r2SCAN+rVV10//rev-vdW-DF2 predicts that the reaction Ir(CH2CHCHCH2)(Cp)* + O* → Ir(CH2CHCHCH2)* + cyclo[CH(O)CHCHCHCH]* on Ir(211) precovered with 7.7 O per nm² (1.82 nm² cell) (remark: the same calculation in rev-vdW-DF2 missed its lab check on clean surfaces' barriers; the path's real top is probably higher; only an estimate, as no saddle converged) has an activation barrier from reactants adsorbed at infinite separation of 3.37 eV.